DFT results

Within r2SCAN meta-GGA, Cs3KRe2N6 in Aem2, No. 39 is found to have a ρ of 5.35 g cm⁻³, an energy above the convex hull of competing phases of 9 meV/atom and an atomization energy per atom of 4.37 eV atom⁻¹.